First-principles data

monoclinic Pb2SnS2Se (No. 6), neutral Pb vacancy (site 3 of 4), supercell of 24 atoms
functional: r2SCAN meta-GGA
avg. 1NN radial relaxation around the defect (+ outward, − inward): 0.087 Å
maximum change in position of a host atom: 0.544 Å

orthorhombic Ti5GeSi2 (No. 40), neutral Ti on the Ge site, supercell of 32 atoms
functional: r2SCAN meta-GGA
avg. 1NN radial relaxation around the defect (+ outward, − inward): -0.005 Å
maximum change in position of a host atom: 0.214 Å

tetragonal Fe5Co3 (No. 123), neutral Co vacancy (site 1 of 2), supercell of 32 atoms
functional: r2SCAN meta-GGA
avg. 1NN radial relaxation around the defect (+ outward, − inward): -0.073 Å
maximum change in position of a host atom: 0.073 Å

tetragonal MgZr4Cu (No. 123), neutral Zr on the Cu site, supercell of 24 atoms
functional: r2SCAN meta-GGA
avg. 1NN radial relaxation around the defect (+ outward, − inward): 0.067 Å
maximum change in position of a host atom: 0.141 Å

Cs2CO3 (P21/c), neutral C vacancy, 24-atom cell
functional: DFT (PBEsol)
avg. 1NN radial relaxation around the defect (+ outward, − inward): -0.470 Å
maximum change in position of a host atom: 1.702 Å

rhombohedral TiRuO3 (No. 148), neutral O vacancy, supercell of 40 atoms
functional: r2SCAN meta-GGA
avg. 1NN radial relaxation around the defect (+ outward, − inward): -0.033 Å
maximum change in position of a host atom: 0.193 Å

hexagonal FeNi2 (No. 189), neutral Fe vacancy (site 2 of 2), supercell of 27 atoms
functional: r2SCAN meta-GGA
avg. 1NN radial relaxation around the defect (+ outward, − inward): -0.133 Å
maximum change in position of a host atom: 0.615 Å

tetragonal CrOF3 (No. 76), neutral F vacancy (site 2 of 3), supercell of 40 atoms
functional: HSE06 hybrid DFT
avg. 1NN radial relaxation around the defect (+ outward, − inward): -0.194 Å
maximum change in position of a host atom: 1.661 Å

ZrPtSe2Te2 (P-3m1), neutral Se-on-Te antisite, 24-atom cell
functional: r²SCAN+rVV10
avg. 1NN radial relaxation around the defect (+ outward, − inward): -0.033 Å
maximum change in position of a host atom: 0.101 Å

Cd4Zn2S5Te (P3m1), neutral S vacancy (site 2 of 5), 36-atom cell
functional: r2SCAN meta-GGA
avg. 1NN radial relaxation around the defect (+ outward, − inward): -0.402 Å
maximum change in position of a host atom: 0.647 Å

monoclinic TiSn2PtS8 (No. 10), neutral S vacancy (next to 1 Pt and 2 Sn), supercell of 24 atoms
functional: r²SCAN+D3(BJ)
avg. 1NN radial relaxation around the defect (+ outward, − inward): 0.098 Å
maximum change in position of a host atom: 0.470 Å

hexagonal BaMg6Ga4 (No. 187), neutral Ga vacancy (9-fold site), supercell of 33 atoms
functional: r2SCAN meta-GGA
avg. 1NN radial relaxation around the defect (+ outward, − inward): -0.045 Å
maximum change in position of a host atom: 0.231 Å

triclinic Sn3PtS4Se4 (No. 1), neutral S vacancy (site 2 of 4), supercell of 24 atoms
functional: r²SCAN+D3(BJ)
avg. 1NN radial relaxation around the defect (+ outward, − inward): 0.107 Å
maximum change in position of a host atom: 0.242 Å

monoclinic AgNCO (No. 11), neutral O vacancy, supercell of 32 atoms
functional: r²SCAN+D3(BJ)
avg. 1NN radial relaxation around the defect (+ outward, − inward): -0.053 Å
maximum change in position of a host atom: 1.296 Å

hexagonal Ti2SiN (No. 194), neutral Ti vacancy, supercell of 32 atoms
functional: r2SCAN meta-GGA
avg. 1NN radial relaxation around the defect (+ outward, − inward): 0.052 Å
maximum change in position of a host atom: 0.110 Å

tetragonal Mg7InSn2 (No. 139), neutral Sn vacancy, supercell of 30 atoms
functional: r2SCAN meta-GGA
avg. 1NN radial relaxation around the defect (+ outward, − inward): -0.219 Å
maximum change in position of a host atom: 0.253 Å

Zr3W3Al2C4 (P-3m1), neutral Al-on-C antisite (site 1 of 2), 48-atom cell
functional: r2SCAN meta-GGA
avg. 1NN radial relaxation around the defect (+ outward, − inward): 0.212 Å
maximum change in position of a host atom: 0.256 Å

monoclinic In7GaAs5Sb3 (No. 6), neutral In vacancy (site 7 of 7), supercell of 32 atoms
functional: r2SCAN meta-GGA
avg. 1NN radial relaxation around the defect (+ outward, − inward): -0.632 Å
maximum change in position of a host atom: 2.491 Å

hexagonal YIr6Ge3Si (No. 187), neutral Ir vacancy (12-fold site), supercell of 33 atoms
functional: r2SCAN meta-GGA
avg. 1NN radial relaxation around the defect (+ outward, − inward): -0.026 Å
maximum change in position of a host atom: 0.085 Å

rhombohedral Mn4Co3 (No. 148), neutral Co on the Mn site (next to 8 Mn), supercell of 28 atoms
functional: r2SCAN meta-GGA
avg. 1NN radial relaxation around the defect (+ outward, − inward): -0.076 Å
maximum change in position of a host atom: 0.078 Å

trigonal MgZn3SSe3 (No. 156), neutral Zn vacancy (next to 4 Se), supercell of 32 atoms
functional: r2SCAN meta-GGA
avg. 1NN radial relaxation around the defect (+ outward, − inward): -0.065 Å
maximum change in position of a host atom: 0.201 Å

WCu4 (Pm), neutral Cu-on-W antisite (14-fold site), 30-atom cell
functional: r2SCAN meta-GGA
avg. 1NN radial relaxation around the defect (+ outward, − inward): -0.027 Å
maximum change in position of a host atom: 0.112 Å

Pt5Se7Te3 (Cm), neutral Te-on-Se antisite (site 3 of 7), 45-atom cell
functional: r²SCAN+D3(BJ)
avg. 1NN radial relaxation around the defect (+ outward, − inward): 0.029 Å
maximum change in position of a host atom: 0.048 Å

MnSe (R-3m), neutral Mn vacancy (7-fold site), 24-atom cell
functional: DFT (PBEsol)
remark: not the ground state
avg. 1NN radial relaxation around the defect (+ outward, − inward): 0.027 Å
maximum change in position of a host atom: 0.076 Å

SnSTe (I41md), neutral Te-on-Sn antisite, 24-atom cell
functional: r2SCAN meta-GGA
avg. 1NN radial relaxation around the defect (+ outward, − inward): 0.118 Å
maximum change in position of a host atom: 0.354 Å

Ta2Mo3 (I4/mmm), neutral Mo vacancy (14-fold site), 25-atom cell
functional: r2SCAN meta-GGA
remark: doubtful: the result may have an error that comes from the set-up or the analysis
avg. 1NN radial relaxation around the defect (+ outward, − inward): -0.021 Å

tetragonal Hf2GeAs3 (No. 115), neutral Ge on the As site (8-fold site), supercell of 24 atoms
functional: r2SCAN meta-GGA
avg. 1NN radial relaxation around the defect (+ outward, − inward): -0.015 Å
maximum change in position of a host atom: 0.038 Å

monoclinic BaInTaO5 (No. 15), neutral Ba vacancy, supercell of 32 atoms
functional: HSE06 hybrid DFT
avg. 1NN radial relaxation around the defect (+ outward, − inward): 0.110 Å
maximum change in position of a host atom: 0.403 Å

cubic Ga2O3 (No. 206), neutral Ga vacancy (site 2 of 2), supercell of 40 atoms
functional: r2SCAN meta-GGA
avg. 1NN radial relaxation around the defect (+ outward, − inward): 0.177 Å
maximum change in position of a host atom: 0.196 Å

MgCrP2O7 (C2), neutral O vacancy (site 3 of 4), 33-atom cell
functional: HSE06 hybrid DFT
avg. 1NN radial relaxation around the defect (+ outward, − inward): -0.168 Å
maximum change in position of a host atom: 0.198 Å

rhombohedral BaCaBiBr (No. 166), neutral Br on the Bi site, supercell of 32 atoms
functional: r2SCAN meta-GGA
avg. 1NN radial relaxation around the defect (+ outward, − inward): 0.044 Å
maximum change in position of a host atom: 0.143 Å

EuAl2Ge2 (P-3m1), neutral Al-on-Eu antisite, 30-atom cell
functional: DFT (PBEsol)
avg. 1NN radial relaxation around the defect (+ outward, − inward): -0.143 Å
maximum change in position of a host atom: 0.144 Å